DFT results

At the rVV10 level, C₁₆H₁₁BrO [P2₁/c, No. 14] (at 2 GPa) (remark: doubtful: the cell isn't fully relaxed) shows a hole effective mass mh* harmonically averaged over directions of 3.120 mₑ. According to r²SCAN+SOC, Hf₃Zr₃GeSi₂ [P-62m, No. 189] (+0.5% biaxial strain in the (11-20) plane) (remark: doubtful) has an electronic density of states near the Fermi level (within about 0.2 eV) of 0.502 states/eV per atom. At the MACE-MPA-0 (machine-learned potential) level, Ta₂MnFeIr₂Al₂ [P-4m2, No. 115] shows a lowest Γ-point phonon frequency excluding acoustic modes (imaginary reported as negative) of 85.97 cm⁻¹. According to SevenNet-l3i5 (machine-learned potential), ordered CuIn₀.₅Ga₀.₅O₂ [R-3m, No. 166] has a bulk elastic modulus of 141 GPa.